Computed values

Compound, Symmetry, System, Theory, Remark, Result, experiment
AuCrO₂, P6₃/mmc, -, MACE-MPA-0 (machine-learned potential), not the ground state, lowest optical phonon at the zone centre (negative if imaginary) 59.47 cm⁻¹, -
Cd₆S₅Se, Pmm2, -, DFT-PBEsol, -, lowest optical phonon at the zone centre (negative if imaginary) 32.34 cm⁻¹, -
Y₂AgGa, P4/mmm, lattice fixed to that of Y₂CuGa, DFT-r2SCAN, -, "density of states within about 0.2 eV of the Fermi level 0.572 states/eV per atom; mean Fermi velocity 4.214 10⁵ m/s; Drude plasma energy (mean over directions) 3.889 eV; Drude plasma energy (in the basal plane) 3.943 eV; Drude plasma energy (along c) 3.780 eV; resistivity times mean free path, ρλ (mean over directions) 16.57 10⁻¹⁶ Ω m²", -
La₂PtAgZn₄, Amm2, -, DFT-PBEsol, -, lowest optical phonon at the zone centre (negative if imaginary) 67.09 cm⁻¹; electron-phonon coupling constant λ 0.512; electrons' mean free path at 300 K 4.068 nm, -
Ti₂GaN, R3̄m, -, PBEsol+DMFT, -, largest lasting moment of a d shell in the paramagnet 0.062 μB; largest instantaneous moment of a d shell 1.548 μB; mass enhancement of the quasiparticles 1.192, -
Ti₄Mn, I4/m, -, AM05, -, density of states within about 0.2 eV of the Fermi level 1.228 states/eV per atom, -
W2TiMoSe8, P3m1, -, DFT-HSE06, doubtful: the gap is so narrow that the bands may be crossed or inverted, calculated smallest direct gap 1.294 eV, -
In₃AlAsSb₃, Pm, -, SOGGA, doubtful: the gap is so narrow that the bands may be crossed or inverted, calculated smallest direct gap 0.019 eV, -
CuHg₂AlS₄, I4̄, -, rev-vdW-DF2, doubtful: the result may have an error that comes from the set-up or the analysis, elastic constant C44 -73.30 GPa, -
zinc-blende AlN, -, -, DFT-HSE06, -, calculated band gap 4.64 eV, "band gap = 5.4 eV (zincblende, indirect)"
AgCu₂Sn, Ama2, -, DFT-PBEsol, -, formation energy 0.03 eV/atom, -
Y3InN, Pm-3m, "+2.25% biaxial strain in the (001) plane, other dimensions held", DFT-r2SCAN, -, resistivity at 300 K 28.5 μΩ cm, -
MgMnP, P4/nmm, -, r2SCAN+rVV10, -, magnetic moment 0.82 μB/atom, -
GeSi₂, P3̄m1, at a pressure of 2 GPa, DFT-r2SCAN, without LO-TO splitting, highest zone-center phonon 508 cm-1, -
Zr₄GeC₂S, P6̄m2, -, DFT-PBEsol, -, elastic constant C33 296.9 GPa; elastic constant C44 130.2 GPa; Poisson's ratio (Hill average) 0.233; longitudinal speed of sound in a polycrystal 6.860 km/s; transverse speed of sound in a polycrystal 4.049 km/s; elastic Debye temperature 534.5 K, -
Na₂HgF₅, P4/mmm, -, PET-MAD-S 1.6 (machine-learned potential), -, lowest optical phonon at the zone centre (negative if imaginary) -135.8 cm⁻¹, -